At the r2SCAN level, a dilute Rh dopant in Ni2YSi (space group Pnma) (remark: it replaces Ni) shows a dissolution energy at saturation of 0.22 eV and a relaxation volume ΔV_rel of 4.0 Å³ per solute atom.